DFT results

Crystal	Case	Functional	Remark	Result
P-doped silica glass (PSG, atomic P/Si = 1/8, Si32P4O74 supercell)	one He atom	rev-vdW-DF2 on r²SCAN+rVV10 geometries	not checked against measurements; the glass is a bond-switching model	solution energy E_sol at the lowest-energy site (gas-phase reference, negative = bound, median over 5 simulation cells) -0.06 eV
HCOOH adsorbed on Ru(10-15)	-	RPBE//rev-vdW-DF2	the same calculation in rev-vdW-DF2 missed its lab check; some starts fell apart, so it may be short-lived	adsorption energy (negative values indicate binding) -0.52 eV; formation energy taking H2O(g), CH4(g) and H2(g) as reference states 1.61 eV